DFT results

According to PBEsol + Boltzmann transport with a constant mean free path, L12 LaSn$_{3}$ (cell and coordinates from the r²SCAN meta-GGA) (remark: the same calculation in r2SCAN missed its lab check) has a Hall carrier concentration n$_{H}$ at 295 K (from the magnitude of the mean R$_{H}$) of 23.1 ×10²² cm⁻³ and a μ$_{H}$(295 K) per nm of mean free path of 0.279 cm2/V·s.
According to LAK on r²SCAN geometries, an O atom (bonded to 1 In, 1 Ga and 2 Zn; 2.52 Å from the defect) at an O vacancy holding two H (charge +2; as one H on metal and a hydroxyl; the missing O was bonded to 3 In and 1 Ga; nearest metals Ga at 1.8 Å, In at 2.3 Å, In at 2.3 Å, In at 2.3 Å and In at 3.5 Å) in In-Ga-Zn oxide (amorphous, 5:1:3 metal atomic ratio) (remark: such values missed their lab check; a learned potential made the glass) has a ¹⁷O QCC (C_Q) of 2.86 MHz.